Simulation summary

WSi2O7 (P42/mmc) | r2SCAN+rVV10 | total magnetic moment per atom: 0.0 μ_B/atom
NiInO3 (nickel indium oxide) (P31c) | r2SCAN+U | ρ: 6.68 g/cm³ | signed distance to the hull of all other phases (positive above): 47 meV atom⁻¹
Nb-Ni compound Nb3Ni (Pm-3n), (211) surface plane, spin-restricted | r2SCAN | vacuum work function: 3.9 eV
ε-FeSi (210) (P213) | r2SCAN | surface formation energy: 2.3 J m-2
MgGeO3 (C2/m) | a fit to the RPA's screening (on r2SCAN's bands) | screening parameter: 1.45 Å⁻¹
K4MnFe3O8 (P-4) | HSE06 | largest site-resolved magnetic moment: 3.74 μB | magnetization: 0.05 T | energy of the lowest non-ferromagnetic order relative to the ferromagnetic state: -227 meV per magnetic atom
Co4CuC4 (cobalt copper carbide) (I4/m) | r2SCAN | total magnetic moment per atom: 0.0 μ_B/atom
La2Yb2Te5 (lanthanum ytterbium telluride) (C2/m) | r2SCAN+rVV10 | atomic volume: 36 Å³ per atom
Mn2MoO6 (P42/mnm) | r2SCAN+U | atomic volume: 10 Å³ per atom
AlVBO5 (P21/c) | r2SCAN+U | atomic volume: 9 Å³ per atom
CsLiSi2 (cesium lithium silicide) (Fd-3m) | r2SCAN | enthalpy of formation: -0.2 eV atom⁻¹
Zn3O2(CO3) (P1) | r2SCAN+rVV10 | calculated E_gap: 1.4 eV
BeWN2 (beryllium tungsten nitride) (R3m) | r2SCAN | B_0: 307 GPa
Rb2Sn2O3 (rubidium tin oxide) (R-3m) | r2SCAN | enthalpy of formation: -1.6 eV atom⁻¹
Mo3O5 (molybdenum oxide) (P-1) | r2SCAN+U | enthalpy of formation: -1.9 eV atom⁻¹
luzonite-type InGa3P4 (P-43m) | r2SCAN | ρ: 4.31 g/cm³ | signed distance to the hull of all other phases (positive above): 25 meV atom⁻¹ | E_coh: 3.52 eV atom⁻¹
Fe2AlGe (iron aluminum germanide) (Fm-3m) | r2SCAN | μ_0M (r2SCAN): 0.00 T
CaCuP4O12 (C2/c) | r2SCAN | B_0: 39 GPa
SrN2 (Immm) | r2SCAN | largest site-resolved magnetic moment: 0.33 μB | magnetization: 0.00 T | energy of the lowest non-ferromagnetic order relative to the ferromagnetic state: -45.5 meV per magnetic atom
MnFeZr2O5N (P31m) | r2SCAN+U | enthalpy of formation: -2.6 eV atom⁻¹
Cu3WO5 (copper tungsten oxide) (Amm2) | r2SCAN+U | total magnetic moment per atom: 0.0 μ_B/atom
Hf2ON2 (C2/c) | evGW0 | calculated E_gap: 3.5 eV
Mn2GeWO6 (P-1) | r2SCAN+U | B_0: 163 GPa
RbKMnV2O7 (P42/mnm) | r2SCAN+U | B_0: 37 GPa
Zn2InO4 (zinc indium oxide) (C2/m) | r2SCAN | ρ: 5.95 g/cm³ | signed distance to the hull of all other phases (positive above): 93 meV atom⁻¹ | E_coh: 3.89 eV atom⁻¹
Cs-Rb-Au compound CsRbAu2 (R-3m) | r2SCAN | atomic volume: 45 Å³ per atom
BeGa2SiN4 (Pc), compare: mixture | BEEF-vdW | energy of formation ΔE_f at the BEEF-vdW level: -0.761 eV atom⁻¹ | Bayesian error estimate for the energy of formation (BEEF-vdW): 0.159 eV atom⁻¹ | uncertainty in the energy above the competing-phase mixture: 6 meV atom⁻¹ | ensemble fraction with E < E(competing-phase mixture): 0.00 %
Al5BiP4 (aluminum bismuth phosphide) (Pmm2) | r2SCAN+rVV10 | atomic volume: 21 Å³ per atom
Pd-In compound Pd6In5 (Immm) | r2SCAN | ρ: 10.01 g/cm³ | signed distance to the hull of all other phases (positive above): 88 meV atom⁻¹ | E_coh: 3.82 eV atom⁻¹ | density of states at the Fermi energy: 0.35 per eV per atom
Lu-Fe-Ga compound Lu2Fe9Ga (P-6m2) | r2SCAN | G: 70 GPa | elastic modulus: 178 GPa
La3Ge2 (lanthanum germanide) (P4/nmm) | the learned potential PET-MAD, at its own relaxed structure and not DFT's | MLIP-relaxed volume: 30.54 Å³ per atom | MLIP formation energy (MLIP-relaxed structures): -0.762 eV atom⁻¹ | ΔE_MLIP vs. competing phases (all phases MLIP-relaxed): 142 meV atom⁻¹
ClF (P21/c) | HSE06 | calculated smallest valence-to-conduction band separation at the same k-point: 3.71 eV